Calculated properties

A-La2O3, bismuth-for-lanthanum substitution, charge +1, spin 1/2, about C3v symmetry, nucleus: La with 7 O at 2.35 to 2.71 Å, 2.48 Å from the atom with the most spin, mean of 6 alike by hybrid DFT (HSE06) (remark: this charge is never the stable one; the isotropic part lacks core polarization) -> smallest-magnitude principal value of the ¹³⁹La hyperfine tensor -1.63 MHz, lanthanum-139 principal hyperfine constant A2 (second largest in magnitude) -2.02 MHz, eigenvalue of the ¹³⁹La hyperfine interaction tensor with the largest absolute value 2.25 MHz
α-Al2O3(1-102) (initially bare) after replacement of 6.6 O/nm² with 2 Br per O, 1.22 nm² cell by r2SCAN+rVV10 (remark: a rebuilt layer, which a real surface needn't reach; from a provisional projection) -> avg. ICOHP(Al–O) before modification (intact back bonds, lifted surface Al bound to 3 added Br) -4.35 eV, average ICOHP of the intact Al–O back bonds after modification for a lifted surface Al atom bonded to 3 added Br -5.06 eV
GaN(0001) at θ(Cl) = 0.75 ML with respect to top-layer Ga, reaction Ga* + Cl* + CF3COOH(g) → Ga(CF3COO)* + HCl(g) at a top Ga atom (originally bonded to 3 N and 2 Cl), 1.05 nm² cell by r2SCAN+rVV10 (remark: not checked against measurements; the polar slab has an unscreened field) -> reaction energy ΔE for taking up the ligand -0.71 eV
zinc-blende ZnS in F-43m, Ni on Zn's site, in its lowest form at each charge by hybrid DFT (HSE06) (remark: not checked against measurements) -> shift of the defect formation energy on -1.5% hydrostatic volume change, q = -1, Fermi level pinned at the valence band maximum -32 meV, shift of the defect formation energy on +1.5% hydrostatic volume change, q = -1, Fermi level pinned at the valence band maximum 29 meV, ΔEf at -2% biaxial strain in the (001) plane, lowest-energy defect orientation, q = -1, EF = E_VBM -103 meV, ΔEf at +2% biaxial strain in the (001) plane, lowest-energy defect orientation, q = -1, EF = E_VBM -98 meV, change in defect formation energy at -1% strain under uniaxial stress along [110] for charge state -1, most favorable orientation, Fermi level at the VBM -58 meV, change in defect formation energy at +1% strain under uniaxial stress along [110] for charge state -1, most favorable orientation, Fermi level at the VBM -23 meV
beta-Ga2O3 in C2/m, Si on Ga's site next to Zn on Ga's site, in its lowest form at each charge by DFT (r2SCAN) (remark: not checked against measurements) -> relaxation volume ΔV_rel of the +1 charge state, Fermi energy at the valence band edge -1.6 Å^3, relaxation volume in charge state +1 with the Fermi level at the conduction band minimum 5.6 Å^3
hydrolytic cleavage of the germanium–silicon bond of the SiGe model compound GeH(SiH3)2-SiH3 facilitated by aqueous NH3, 3 further explicit waters, etchant at 1 mol/L, direct path with no adduct by LC-ωPBE-D3(BJ)/SMD//B3LYP-D4 (remark: this method missed its lab check; the change with temperature is unreliable; ωB97M-V's barriers for Ge and SiGe are far above those from measured etch rates) -> log10 of the per-bond transition state theory rate in s⁻¹ at 80 °C in 1 M etchant -16.5
NbN in P-6m2, No. 187, osmium-for-niobium substitution by PBEsol on r2SCAN geometries (remark: not checked against measurements) -> Os impurity formation energy, referenced to bulk Os and bulk Nb 4.52 eV
Mg at the (11-22)[1-100] symmetric tilt grain boundary in hcp Ru, one solute atom per 0.95 nm² by DFT (r2SCAN) (remark: not checked against measurements; the host has moments that may be an artifact) -> surface binding energy of the solute relative to a substitutional site in bulk Ru, negative for binding, at the most stable site on either fracture surface -2.12 eV
Ti(C6H6)2* splitting into Ti(C6H6)* and C6H6* on the (111) facet of C54-TiSi2, Si-terminated, with 5.5 I per nm² preadsorbed, 1.82 nm² cell by rev-vdW-DF2 (remark: DFT didn't follow the whole path) -> breaking Ti-C bond distance at the TS 2.42 Å, rigid-slab imaginary frequency at the first-order saddle point, given as a positive number 115 cm-1, transition-state net Bader charge of the adsorbate 0.96 e, ΔZPE‡ (forward) -0.03 eV
amorphous SiO2 (densified), reaction Si-O + H2 → Si-H + H-O of one molecule with one Si-O bond, at one 1.65 Å bond picked for a low transition state, with the attacked Si bonded to 4 O, and the leaving O to 2 Si at an angle of 123° to the bond by PBE0-D3(BJ) on r2SCAN+rVV10 geometries (remark: barely checked against measurements; the glass is a bond-switching model; probably about 0.2 eV too low, to judge by coupled cluster on molecules) -> saddle-point energy (isolated molecule + pristine glass taken as zero) 1.65 eV, activation energy relative to the molecule's lowest-energy state next to the bond 1.61 eV
diamond cubic Si in Fd-3m, Zn on Si's site next to interstitial Cr, charge 0, spin 2, about Cs symmetry, nucleus: Cr with 1 Zn at 2.45 Å and 9 Si at 2.54 to 2.84 Å, part of the defect and with the most spin by r2SCAN on HSE06 geometries (remark: not checked against measurements) -> nuclear quadrupole coupling e²qQ/h of ⁵³Cr 11.1 MHz
HfO2:(Al,V) in the polar Pca2₁ phase, on 3.12% and 3.12% of cation sites respectively, stress-free, one quasi-random Hf30AlVO64 cell, lowest unconstrained path found for polarization reversal in 32 formula units by r2SCAN+rVV10 (remark: not checked against measurements) -> polarisation switching barrier 40.8 meV per formula unit
Ge(100)-(2×1) with coadsorbed OH and H (one pair per dimer, all OH along one edge of the dimer row), band of the bend of GeH bonded to three Ge (the higher in wavenumber of 2 such; one mode per cell) at the reacting site after the step O-H* + Hf(NMe2)4 → O-Hf(NMe2)3* + HNMe2, 1.3 nm² cell by DFT (PBEsol) (remark: not checked against measurements; another conformer than in r2SCAN+rVV10; the product may have lower forms) -> integrated IR absorption intensity per cell, polarised along the surface normal 0.4 km/mol
Ag single adatom on graphene, 3% biaxial stretch by transition-state theory on r2SCAN+rVV10 (remark: this method missed its lab check on barriers; the prefactor is assumed, and may be tenfold off; only a scale, as the barrier is under 3 kT) -> hop frequency per pathway in the easiest direction at 25 °C 4.7e+12 s⁻¹, hop frequency per pathway in the easiest direction at 100 °C 6.3e+12 s⁻¹, hop frequency per pathway in the easiest direction at 250 °C 9.3e+12 s⁻¹, hop frequency per pathway in the easiest direction at 400 °C 1.2e+13 s⁻¹
amorphous oxide of In and Zn in the atomic ratio 2:1, O atom (neighbours Zn at 2.04 Å (which has 4 O), In at 2.17 Å (5 O), In at 2.18 Å (5 O), In at 2.50 Å (5 O); 2.21 Å from the defect) at an O vacancy (charge +2; the missing O was bonded to 3 In and 1 Zn; nearest metals Zn at 2.1 Å, In at 2.4 Å, In at 2.5 Å, In at 3.0 Å and Zn at 3.7 Å), 1 eV broadening, energy scale calibrated to ZnO's measured peak by LAK with a full core hole on r2SCAN geometries (remark: not checked against measurements; a learned potential made the glass; includes a lasting rearrangement of the glass) -> O K-edge absorption cross section at the 1st of 3 peaks 0.95 Mb, σ_abs at O K-edge peak 2 of 3 0.80 Mb, photoabsorption cross-section σ at the 3rd of 3 O K-edge peaks 0.59 Mb
InGaZnO4 (amorphous), O atom (bonded to 2 Ga and 1 Zn; 2.40 Å from the defect) at an O vacancy holding one H (charge -1; as H on metal; the missing O was bonded to 1 In, 1 Ga and 1 Zn; nearest metals Ga at 1.7 Å, Zn at 1.7 Å, In at 2.4 Å, Ga at 2.6 Å and In at 2.9 Å) by DFT (r2SCAN) (remark: not checked against measurements; a learned potential made the glass; it may ionize in a larger cell; metals trap two of the electrons, and in HSE06 such forms are almost never as stable as charge +1; without the cell's charged background, about 0.2 eV higher per unit of positive charge; with the core hole its sign may differ) -> initial-state O 1s binding energy relative to the average for oxygen in the defect-free film -0.18 eV, change in the atom's initial-state O 1s binding energy on introducing the defect -0.46 eV